Compound & Symmetry & Functional & Result \\
\hline
tetragonal Al5Ga3Ba2 & P-4m2, No. 115 & r2SCAN & unscreened plasma energy of free electrons 3.61 eV; least unscreened plasma energy over polarisations 1.85 eV; lowest plasmon 12.00 eV; sunlight absorbed by an opaque piece 40 %; daylight through a 10 nm film 13 %; width of hyperbolic range 0.03 eV \\
Y3Ta2N6 & I4/mmm & r2SCAN & unscreened plasma energy of free electrons 3.18 eV; least unscreened plasma energy over polarisations 0.42 eV; lowest plasmon 1.38 eV; width of clear window above plasmon 1.10 eV; sunlight absorbed by an opaque piece 67 %; daylight through a 10 nm film 76 % \\
tetragonal Zn4AgSr2Si3 & P-4m2, No. 115 & r2SCAN & unscreened plasma energy of free electrons 4.32 eV; least unscreened plasma energy over polarisations 2.78 eV; lowest plasmon 13.00 eV; sunlight absorbed by an opaque piece 48 %; daylight through a 10 nm film 24 %; width of hyperbolic range 0.20 eV \\
tetragonal Ga5CoY & P4/mmm, No. 123 & r2SCAN & unscreened plasma energy of free electrons 4.76 eV; least unscreened plasma energy over polarisations 3.64 eV; lowest plasmon 14.85 eV; sunlight absorbed by an opaque piece 41 %; daylight through a 10 nm film 15 %; width of hyperbolic range 0.00 eV \\